Calculated properties

Calculations on interstitial O near the interface of SiO2 with the ±c faces of 4H-SiC (2.2 Å into the 4H-SiC from interface 2, the C face, (000-1), of 4H-SiC against SiO2, bonded to 3 Si at charge +2, bonded to 1 C + 2 Si at charge -2) with HISS (remark: one site in one model; involves a charge that breaks a bond of the interface's own; the same calculation in HSE06 missed its lab check) yield an effective correlation energy U (charge -1) of 0.15 eV.